First-principles data

Si at the fcc Cu Σ13 (431)[-111] symmetric tilt boundary, 0.98 nm² per solute atom by r²SCAN (remark: only its sign was checked against measurements) -> free-surface minus interface segregation energy per solute atom (Rice-Wang, negative = embrittling), with the most stable site on either fracture surface -0.12 eV, W_sep(segregated) − W_sep(clean), solute at the lowest-energy site on either fracture surface -0.02 J/m²
substitutional Ta on the Sc sublattice at the Σ3 (112)/[1-10] STGB in L1_2 Al3Sc, 1.64 nm² per solute atom by RPBE (remark: not checked against measurements; the cut leaves faces that lie above the crystal's plain ones) -> free-surface minus interface segregation energy per solute atom (Rice-Wang, negative = embrittling), with the most stable site on either fracture surface -0.03 eV